First-principles data

With harmonic transition-state theory on RPBE//rev-vdW-DF2, we obtain for Al(CH3)2Cl* → Al(CH3)Cl* + CH3* on Br-precovered, Al-terminated Al3Ta(110) (7.2 Br/nm²) (supercell area of 1.4 nm²) (remark: the barrier may be far too high, as the path may not begin at the reactant's lowest pose; the surface itself rearranges; counts from the reactant's rearranged layer; the top may be too high, as its layer is in a higher form than the reactant's; may include a further rebuilding of the surface; may be too fast, as any rise to the separated fragments isn't counted) a log10 of the reactive sticking coefficient at 300 °C, neglecting site blocking by the layer of -21.2.
Calculations on the carbon–gallium complex (C_O–Ga_Zr) in monoclinic ZrO2 (charge +2, spin 1/2, on the O site with 3 Zr at a mean 2.09 Å, about C1 symmetry, nucleus: Zr with 7 O at 2.05 to 2.30 Å, 3.47 Å from the atom with the most spin) with HSE06 (remark: the isotropic part lacks core polarization) yield a ⁹¹Zr dipolar hyperfine term T (A∥ = a_iso + 2T) of -1.49 MHz.
With one-shot HSE06 on r²SCAN+rVV10 orbitals and geometries, we obtain for a free-standing (11-20) film of 7 cation layers cut from hexagonal (P-3m1) La2O3 (indexed with a = 3.9 Å, b = 3.9 Å, c = 6.1 Å, no adsorbates) (remark: this method missed its lab check; the k-mesh can miss a band edge) an ionisation potential from the bulk valence band maximum averaged over the two faces of 5.08 eV.
With RPBE on rescaled r²SCAN geometries, we obtain for the B-O interstitial pair in Mo in #229 (108 atoms in the defect-free supercell) (remark: not checked against measurements; the interaction reaches far, so further shells and periodic images may matter) a binding energy Eb in the most energetically favorable arrangement identified (positive values indicate attraction) of 0.477 eV.
Calculations on SiGe cluster model Ge(SiH3)2(OH)-H undergoing Ge-H oxidation by aqueous HO2⁻ (oxidation in a single elementary step, 1 molar etchant, 3 more waters included explicitly) with r²SCAN-D4/SMD//B3LYP-D4 (remark: this method missed its lab check; the change with temperature is unreliable; ωB97M-V's barriers for Ge and SiGe are far above those from measured etch rates) yield a log10 k (Eyring, per bond, k in s⁻¹, 80 °C, 1 M etchant) of 2.2.
With rev-vdW-DF2, we obtain for the surface dissociation step Co(CH2CHCH2)* + * → Co(CH2CHCH)* + H* on Co/Si-terminated CoSi2(110) (remark: this method missed its lab check; the surface itself rearranges) an activation barrier relative to the adsorbed reactant of 0.71 eV.
Calculations on the nitrogen-on-oxygen substitutional defect in amorphous indium-gallium-zinc oxide (In:Ga:Zn molar ratio of 4:1:1) (site-averaged value) with HSE06 (remark: a learned potential made the glass; not checked against measurements, and a related check on crystals missed; a single hole may be bound too weakly) yield an effective Hubbard correlation energy U of the defect of 0.05 eV.
With PBEsol, we obtain for the polar o-phase of Hf0.5Zr0.5O2 (Pca2₁) (biaxially strained (+3%) (011) film, single Hf16Zr16O64 SQS, coherent polarization reversal by exchange of the polar and nonpolar spacer layers) (remark: not checked against measurements) a transition-state energy for polarization switching, relative to the initial polar state of 33.2 meV per formula unit and a spontaneous polarization Ps (half the switched charge along c) of 45.2 μC cm⁻².
With LAK on r²SCAN geometries, we obtain for an O atom (bonded to 3 In; 3.02 Å from the defect) at an O vacancy (charge +2; the missing O was bonded to 1 In and 2 Zn; nearest metals In at 2.2 Å, Zn at 2.7 Å, Zn at 2.8 Å, Zn at 2.8 Å and Zn at 3.0 Å) in non-crystalline In–Ga–Zn oxide with [In]:[Ga]:[Zn] = 5:1:6 (remark: such values missed their lab check; a learned potential made the glass; includes a lasting rearrangement of the glass) a ¹⁷O quadrupole coupling constant (C_Q) of 4.84 MHz.
With one-shot HSE06 on r²SCAN+rVV10 orbitals and geometries, we obtain for an unsupported (110) nanosheet of 10 cation layers taken from cubic rock-salt ZnO (Fm-3m) (2×2 slab, coverage of 5 H2O per 51 Å² on each face) (remark: not checked against measurements; some molecules are loosely bound and turn easily; sensitive to the arrangement of H) a change in ionization potential relative to the bare film (from the bulk VBM, averaged over both surfaces) of -0.31 eV.
With r²SCAN with HSE06 band edges, we obtain for interstitial Ag in Al8SbAs7 in F-43m (an ordered alloy, in the growth that favours it most, with chemical potentials relative to the elements of 0 eV for Ag) (remark: a lower state may be missing; not checked against measurements) a charge-state +1 formation energy (EF at the VB maximum) of 0.87 eV, a charge-state -1 formation energy (EF at the VB maximum) of 4.33 eV and a ΔHf (EF = E_VBM + Eg/2) of 1.69 eV.
Calculations on the platinum–sulfur complex (Pt_Si–S_Si) in diamond cubic Si in #227 (net magnetization 1 μB (q = +1), 2 μB (q = 0)) with DD-r²SCAN (remark: the spin is unsure; such values missed their lab check) yield a PL FWHM (0 K, electron capture, initial charge +1) of 0.11 eV and an emission linewidth at 0 K for hole capture by the 0 charge state of 0.12 eV.
Calculations on an O atom (neighbours Ga at 1.83 Å (which has 4 O), Ga at 1.91 Å (5 O), In at 2.07 Å (6 O)) in non-crystalline In–Ga–Zn oxide with [In]:[Ga]:[Zn] = 2:1:1 (quenched, defect-free, sample ID 6, 1 eV broadening applied, energy calibrant: measured ZnO peak) with r²SCAN with half a core hole (remark: such values missed their lab check; a learned potential made the glass) yield an oxygen K-edge photoabsorption onset (defined by σ reaching 0.25 Mb) of 532.39 eV, a centroid energy of the O K-edge absorption spectrum between 528 and 548 eV of 539.13 eV, an O K-edge NEXAFS peak position (1st of 2) of 534.9 eV and a hν at the 2nd of 2 O K-edge absorption maxima of 539.8 eV.
Calculations on the gas-phase ligand exchange Cu(P(CH3)3)Cp + Al(CH3)3 → Cu(P(CH3)3)(CH3) + Al(CH3)2Cp with ωB97X-D3(BJ) yield a d(Cu-C) for the reacting bond of reactant 1 of 2.22 Å, a Mayer bond index for the Cu-C bond that reacts in the first reactant of 1.34, a first reactant's Hirshfeld charge on copper of 0.28 e, a r(Al-C) for the reacting bond of reactant 2 of 1.96 Å, a Mayer's bond order for the reacting aluminum-carbon bond in the second-listed reactant of 1.05 and a q(Al) (Hirshfeld, second reactant) of 0.59 e.
With r²SCAN, we obtain for an O atom (bonded to 1 In and 3 Zn; 2.89 Å from the defect) at interstitial H (charge -1; as H on metal; nearest metals Zn at 1.6 Å, In at 1.9 Å, Zn at 2.5 Å, Ga at 3.5 Å and Ga at 3.5 Å) in amorphous InGaZnO4 (remark: such values missed their lab check; a learned potential made the glass; usually not the lowest form at this charge) a ¹⁷O quadrupole coupling constant (C_Q) of -2.25 MHz and an electric-field-gradient (EFG) asymmetry η of 0.85.
With PBEsol on HSE06 geometries, we obtain for an O dangling bond (backed by one Si) with F in place of the O (charge 0; 5.8 Å into the amorphous SiO2 from the interface; nearest its centre are F at 0.0 Å, Si at 1.6 Å and O at 2.6 Å) in a stack of Si0.75Ge0.25(110)/SiO2 heterostructure with the Si0.75Ge0.25 epitaxially strained to Si (remark: atoms' shifts narrowly missed their lab check; one small model of the interface) a Si 2p ΔBE due to the defect (initial state, single atom, r = 1.6 Å from the defect centre) of 0.39 eV, an average initial-state O 1s BE shift due to the defect for the 2 atoms in the lower-valued of 2 groups 2.6 Å from its center of 0.17 eV, a defect-induced O 1s XPS binding energy shift in the initial-state approximation for the one atom of the higher-valued of 2 types located 2.6 Å from the center of the defect of 0.23 eV, an initial-state ΔBE(O 1s) due to the defect (avg. of 2 atoms, 3.3 Å from defect center) of -0.09 eV, a Si 2p ΔBE due to the defect (initial state, single atom, r = 3.4 Å from the defect centre) of 0.12 eV and an O 1s ΔBE due to the defect (initial state, single atom, r = 3.4 Å from the defect centre) of -0.22 eV.
Calculations on the magnesium–titanium complex (Mg_Si–Ti_Si) in 4H-SiC (most stable configuration of each charge state) with HSE06 (remark: not checked against measurements) yield a charge-state -2 relaxation volume, Fermi level pinned to the valence band edge of 13.3 Å³, a defect relaxation volume in charge state -2 at EF = E_CBM of 12.5 Å³, a strain derivative of the defect formation energy, dE_f/dε, for biaxial tension in the (001) plane, q = -2, EF at the VBM of -300 meV/%, a lowest slope of formation energy vs. tensile strain among defect orientations, uniaxial stress along [100], charge -2, Fermi level at the valence band maximum of -136 meV/% and a max. dE_f/dε over orientations (uniaxial stress ∥ [100], tensile ε > 0, q = -2, EF = E_VBM) of -86 meV/%.
Calculations on a substrate-free ultrathin film of anatase-type TiO2 (parent space group I41/amd, (101) orientation, 6 cation layers) (2x1 cell, bare film, Ga-doped at 2 Ti sites with 1 O vacancy, cell area 39 Å², dopants in the 2nd cation layer) with r²SCAN+rVV10 (remark: not checked against measurements) yield an average effective coordination number (ECN) of gallium atoms of 4.95, an average Ga bond length of 1.909 Å, an average Bader charge of Ga of 1.98 e, a d_min(Ga–Ga) of 2.85 Å, a closest Ga-to-O-vacancy distance of 2.08 Å and a mean bond-vector change far from the dopant atoms of 0.01 Å.
Calculations on the boron–hafnium complex (B_Si–Hf_Si) in α-quartz SiO2 (charge 0, spin 1/2, about C1 symmetry, nucleus: Si with 4 O at 1.60 to 1.65 Å, 3.02 Å from the atom with the most spin) with DD-PBE0 on HSE06 geometries yield a N↑ − N↓ in the atom's Voronoi cell of -0.002 electrons.
Calculations on F on O's site next to Zr on Hf's site in HfO2 in Pca21 (charge 0, spin 1/2, on the O site with 3 Hf at a mean 2.10 Å, about C1 symmetry, nucleus: O with 2 Hf at 2.01 to 2.09 Å and 1 Zr at 2.20 Å, 2.2 Å from the atom with the most spin) with r²SCAN on HSE06 geometries (remark: the electron may be partly the host's own) yield a nuclear quadrupole coupling constant of ¹⁷O of 1.70 MHz and a N↑ − N↓ in the atom's Voronoi cell of 0.057 electrons.
With BEEF-vdW + harmonic transition-state theory on rescaled rev-vdW-DF2 geometries and vibrations, we obtain for N in-diffusion at Al-terminated Al3Ti(110) (most weakly bound atom of a 5.7 atoms/nm² N adlayer (4 per cell), the rest remaining adsorbed, from its most stable subsurface site within 2.15 Å of the surface to its most stable site at a depth of 2.15–5 Å) (remark: not checked against measurements; a lower route may have been missed) a log₁₀(k/s⁻¹) at 200 °C of 0.9, a log₁₀(k/s⁻¹) at 300 °C of 3.0 and a log₁₀(k/s⁻¹) at 400 °C of 4.5.
Calculations on a Ga atom (neighbours O at 1.84, 1.90, 1.93 and 1.95 Å; H at 1.69 Å; nearest metal Zn at 2.93 Å; 1.69 Å from the defect) at an O vacancy with one H 6.8 Å away (charge +1; as H on metal; the missing O was bonded to 2 In, 1 Ga and 1 Zn; the metals nearest to the vacant site are Zn at 1.9 Å, In at 1.9 Å, Ga at 2.3 Å, In at 2.5 Å and In at 3.4 Å) in non-crystalline In–Ga–Zn oxide with [In]:[Ga]:[Zn] = 3:2:1 with HSE06 on r²SCAN geometries (remark: such values missed their lab check; a learned potential made the glass; includes a lasting rearrangement of the glass) yield a C_Q(⁷¹Ga) of -12.8 MHz and an electric-field-gradient (EFG) asymmetry η of 0.73.
With DD-r²SCAN, we obtain for the arsenic–bismuth complex (As_Ge–Bi_Ge) in diamond-cubic Ge in #227 (net magnetization 0 μB (q = +2), 1 μB (q = +1)) (remark: one charge is never the lowest (negative U); the pair isn't bound at some charges; such values missed their lab check) a vertical photoionization energy for electron emission from charge state +1 of 0.50 eV and a classical (Franck-Condon) emission energy for radiative hole capture at charge +1 of 0.20 eV.
Calculations on a fluorine interstitial in Os in #194 (p(HF) = p(H2) = 1 bar, assuming no compound formation) with r²SCAN+rVV10 on rescaled r²SCAN geometries (remark: not checked against measurements) yield a log10 of the fluorine solubility (atoms per host atom) at 100 °C of -109.0, a log10 of the fluorine solubility (atoms per host atom) at 400 °C of -62.6 and a log10 of the fluorine solubility (atoms per host atom) at 800 °C of -41.0.